Simulation summary

Task: estimate the LDA result for NaTaOCl₄ in No. 12 (remark: doubtful: it includes the strain energy of another functional's geometry).
Answer: energy of formation -2.0 eV/atom

Task: estimate the MACE-MPA-0 (machine-learned potential) result for LaNi₂SbN in No. 63.
Answer: energy of formation -0.7 eV/atom

Task: estimate the r2SCAN result for the Pt-Zn-Au compound Pt₄ZnAu₃ in No. 42.
Answer: energy of formation -0.1 eV/atom

Q: What does LDA give for La₄AsTe₃ in No. 139 (remark: doubtful: it includes the strain energy of another functional's geometry)?
A: The energy of formation is -1.6 eV/atom.

Task: estimate the PBEsol result for Y₈SnSb₃Te₄ in No. 166.
Answer: energy of formation -1.3 eV/atom

Task: estimate the PET-OMat-S+D3(BJ) (machine-learned potential) result for Al₁₀As₈BiP in No. 81.
Answer: energy of formation -0.3 eV/atom

Q: What does HSE06 give for the Sr-Pb compound Sr₂Pb in No. 62 (remark: doubtful: it includes the strain energy of another functional's geometry)?
A: The energy of formation is -0.6 eV/atom.

Q: What does vdW-DF-cx give for Ti₂Ir₂SiGe in No. 187?
A: The energy of formation is -0.8 eV/atom.

Task: estimate the r2SCAN result for the cesium rubidium sodium arsenide Cs₂RbNa₁₅As₆ in No. 157.
Answer: energy of formation -0.5 eV/atom

Task: estimate the rVV10 result for Mo₅S₇SeTe₂ in No. 8.
Answer: energy of formation -0.8 eV/atom

Task: estimate the HSE06 result for the Hf-Ti-Rh compound Hf₅TiRh₄ in No. 123 (remark: doubtful: it includes the strain energy of another functional's geometry).
Answer: energy of formation -0.8 eV/atom

Q: What does MACE-MPA-0 (machine-learned potential) give for Hf₂Ti₂Se₇Te in No. 6 (remark: doubtful: it includes the strain energy of another functional's geometry)?
A: The energy of formation is -1.2 eV/atom.